Calculated properties

According to PET-OMat-S (machine-learned potential), monoclinic ZnN6 (C2) has a lowest optical phonon frequency at Γ (imaginary shown as negative) of 60.39 cm^-1.

At the HSE06 hybrid DFT level, triclinic BaB2ZrS3O3 (P1) shows a lowest optical phonon frequency at Γ (imaginary shown as negative) of 77.53 cm^-1.

According to DFT (PBEsol), NbPtIr4 (F-43m) has a lowest optical phonon frequency at Γ (imaginary shown as negative) of -98.19 cm^-1.

At the DFT (PBEsol) level, tetragonal SrPtTe (I41md) (at the lattice parameters of BaPtTe) shows a lowest optical phonon frequency at Γ (imaginary shown as negative) of 26.45 cm^-1.

According to PET-OMat-S (machine-learned potential), Sr2MgAg (R3m) has a lowest optical phonon frequency at Γ (imaginary shown as negative) of 62.33 cm^-1.

At the PBEsol+D3(BJ)-ATM level, cubic ordered MgTe0.25Se0.75 (Pm-3m) shows a lowest optical phonon frequency at Γ (imaginary shown as negative) of 50.04 cm^-1.

According to MACE-MPA-0 (machine-learned potential), rhombohedral SrZnC2O6 (R-3) has a lowest optical phonon frequency at Γ (imaginary shown as negative) of 88.09 cm^-1.

At the r²SCAN+D3(BJ) level, chalcopyrite LiInTe2 (I-42d) (+2.4% biaxial strain in the (110) plane, other dimensions held) shows a lowest optical phonon frequency at Γ (imaginary shown as negative) of 46.78 cm^-1, an average ε∞ of 6.378 and a directionally averaged long-wavelength refractive index of 2.526.